ScAl(BO3)2 (R-3), (2-1-16) surface, ending in O over B, O, O, O, ScAl and O, from the bulk band edges
functional: r2SCAN
E_vac − E_CBM: 2.55 eV

cubic double perovskite NbCrSr2O6(110) surface, half a layer of O termination above Sr2CrNbO2, from the bulk band edges
functional: r2SCAN+U
E_vac − E_CBM: 3.59 eV

HgZnTe2 (I-42d), (001) surface, ending in Hg (out of HgZn) over 2 Te, from the bulk band edges
functional: HSE06
E_vac − E_CBM: 4.15 eV

AlInCl4(100) surface (Pnma), Cl termination above AlCl2 and In, from the bulk band edges
functional: HSE06
E_vac − E_CBM: 2.80 eV

InAuTi(100) surface (F-43m), Au termination above TiIn, from the bulk band edges
functional: HSE06
E_vac − E_CBM: 4.20 eV

weberite-type La3TaO7 (Cmcm), (110) surface, ending in half a plane of O over O, from the bulk band edges
functional: r2SCAN
E_vac − E_CBM: 1.69 eV

distrontium cerate(110) surface (Pbam), Sr termination above O, from the bulk band edges
functional: r2SCAN
E_vac − E_CBM: 1.32 eV

InAsO4·H2O(1-10) surface (P-1), H (out of H2O) termination above OH (out of H2O) and O, from the bulk band edges
functional: HSE06
E_vac − E_CBM: 4.40 eV

cubic perovskite strontium metasilicate(210) surface, half a layer of SrO termination above SiO2, from the bulk band edges
functional: HSE06
E_vac − E_CBM: 1.09 eV

C10H8Br4CdN2 (P21/c), (010) surface, ending in H over Br, C (out of CN), half a plane of C, H, half a plane of C, half a plane of C, H, half a plane of C, N (out of CN), H and Br, from the bulk band edges
functional: r2SCAN+rVV10
E_vac − E_CBM: 1.82 eV

CrMnCuO4(011) surface (Imma), Mn termination above Cu, from the bulk band edges
functional: HSE06
E_vac − E_CBM: 1.62 eV

RbZn2(HPO4)(PO4) (P-1), (001) surface, ending in H over O and PO, from the bulk band edges
functional: r2SCAN
E_vac − E_CBM: 1.55 eV

AgYSrSe3(011) surface (Cmcm), Ag termination above Se, from the bulk band edges
functional: r2SCAN+rVV10
E_vac − E_CBM: 3.79 eV

Ga2Mg2Se5(0001) surface (P-3m1), Se termination above Ga, from the bulk band edges
functional: r2SCAN+rVV10
E_vac − E_CBM: 4.36 eV

barium hexafluoroiridate(IV) (R-3), (11-20)-oriented surface, F termination above F, F and BaIr, from the bulk band edges
functional: r2SCAN
E_vac − E_CBM: 6.41 eV

C14H10AgN5O3S2(001) surface (P2/c), H termination above N, from the bulk band edges
functional: HSE06
E_vac − E_CBM: 3.33 eV